DFT results

* gas-phase dissociative ionization e⁻ + SiMe(vinyl) → Si(vinyl) + CH3⁺ + 2 e⁻: r2SCAN-D4//ωB97X-D3(BJ) (remark: not checked against measurements) thermochemical onset at 0 K 12.99 eV
* gaseous W(C2Me2)(CO)4⁻, anion of: (2-butyne)tetracarbonyltungsten: ωB97M-V//ωB97X-D3(BJ) ground-state 2S + 1 value 2
* InGaZnO4 (amorphous, low density, 5.24 g/cm³), O atom (bonded to 2 Ga and 1 Zn; 3.46 Å from the defect) at an O vacancy holding one H (charge +1; as H on metal; the missing O was bonded to 1 In and 2 Zn; nearest metals Zn at 1.8 Å, In at 2.2 Å, Zn at 2.9 Å, Ga at 3.1 Å and Ga at 3.2 Å): DFT-r2SCAN (remark: such values missed their lab check; a learned potential made the glass) ¹⁷O quadrupolar coupling constant C_Q 6.08 MHz, EFG asymmetry parameter η 0.29
* amorphous HfO2 with 6.7 OH per nm², reaction O-H* + Hf(MeCp)2Me(OMe) → O-Hf(MeCp)2(OMe)* + CH4 (Hf(MeCp)2Me(OMe) = methoxo(methyl)bis(methylcyclopentadienyl)hafnium) at a full inhibitor layer of trimethoxy(propyl)silane (bound by Si(nPr)(OMe)3 + H* → SiC5H13O2* + CH4O; 2.5 per nm²), 1.19 nm² cell, gas at 10 Pa: transition-state theory on rev-vdW-DF2//r2SCAN+rVV10 (remark: not checked against measurements; from a constrained structure, not a true saddle; one patch of a glass that a learned potential made; the final products' energy is unknown; with estimated vibrations) log10(r_net / s⁻¹) per site at 150 °C, competing reactions neglected -54.3, log10(r_net / s⁻¹) per site at 250 °C, competing reactions neglected -44.8, log10(r_net / s⁻¹) per site at 350 °C, competing reactions neglected -38.4
* ScAl2 (Fd-3m), interstitial O atom: RPBE + defect scattering theory (remark: not checked against measurements) dρ_0/dc (c → 0) 25.3 μΩ cm per at.%
* Ru(0001) (clean surface), reaction Hf(NEtMe)4 → C12H31HfN4* + H* (by C-H scission; Hf(NEtMe)4 = tetrakis(ethylmethylamido)hafnium) at a full inhibitor layer of butylphosphonic acid (bound by BuPO3H2 → PC4H10O3* + ½ H2; 5.7 per nm²), less one molecule per cell,, 1.57 nm² cell, gas at 10 Pa: transition-state theory on rev-vdW-DF2//r2SCAN+rVV10 (remark: not checked against measurements; from a constrained structure, not a true saddle; the final products' energy is unknown; the reference layer relaxed to a lower form; with estimated vibrations) log10(r_net / s⁻¹) per site at 150 °C, competing reactions neglected -44.6, log10(r_net / s⁻¹) per site at 250 °C, competing reactions neglected -37.5, log10(r_net / s⁻¹) per site at 350 °C, competing reactions neglected -32.5
* the gas-phase reaction Cr(CO)5(N2) → Cr(CO)4(N2) + CO: r2SCAN-D4//PBE0-D3(BJ) (remark: this method missed its lab check) BDE_298 176.9 kJ/mol
* Ir growth on Ir(111) by thermal ALD with alternating Ir(C2H4)2Cp and N2O pulses, doses: 10 Pa for 2 s then 100 Pa for 10 s, with 5 s purges: a mean-field microkinetic model on optB88-vdW//rev-vdW-DF2 (worse than guessing on published processes) (remark: this model missed its lab check; the model has no sink for the precursor's carbon, so any that stays limits growth; self-limited growth, with solid C favoured) net growth per cycle (GPC) of Ir at 300 °C 0.98 atoms/nm²
* Sc-doped polar orthorhombic Hf0.5Zr0.5O2 (Pca2₁) with Sc on 6.25% of cation sites and charge-compensating vacancies on 1.56% of O sites, (001) film at 0% biaxial strain, one quasi-random Hf15Zr15Sc2O63 cell: DFT-r2SCAN (remark: not checked against measurements) mean strain-clamped static permittivity, electronic plus ionic 23.3, low-frequency dielectric constant along the growth direction at constant strain 25.0, average high-frequency dielectric constant ε∞ 4.83, static dielectric constant for E ∥ a (long axis), clamped cell 20.3, static relative permittivity εr along the b axis at constant strain 24.8, static dielectric constant parallel to the polarization axis c at constant strain 25.0
* interstitial H in non-crystalline Ga-Zn oxide of metal ratio Ga:Zn = 2:1, mean over sites: HSE06 + transition-state theory with r2SCAN prefactors (remark: a learned potential made the glass; not checked against measurements; in r2SCAN it would probably ionise first at some sites) order of magnitude (log10) of the per-second rate of the lowest-barrier H hop among the metals at 100 °C, charge state -1 1.7, order of magnitude (log10) of the per-second rate of the lowest-barrier H hop among the metals at 250 °C, charge state -1 4.9, order of magnitude (log10) of the per-second rate of the lowest-barrier H hop among the metals at 400 °C, charge state -1 6.7
* bare Cu(111), Br atom (bonded to 3 Cu of the surface) of adsorbed atomic Br, coverage 1.14 per nm²: RPBE ΔSCF on r2SCAN+rVV10 geometries EB(Br 3d5/2) (EF = 0, calibrated to one experimental line) 68.85 eV
* α-cristobalite SiO2(101) with 4.9 F per nm², etch step (*O)2SiF2 + CF2(g) → (*O)SiF2-CF2-*O (CF2 inserting into the Si-O back bond; once the site has reacted with 1 HF), 1.63 nm² cell: transition-state theory on RPBE//r2SCAN+rVV10 (remark: r2SCAN+rVV10 missed its lab check on barriers) common logarithm of the rate in s⁻¹ per empty site for crossing the barrier from the gas at 1 Torr and 25 °C -14.1, common logarithm of the rate in s⁻¹ per empty site for crossing the barrier from the gas at 1 Torr and 250 °C -7.8, common logarithm of the rate in s⁻¹ per empty site for crossing the barrier from the gas at 1 Torr and 600 °C -4.2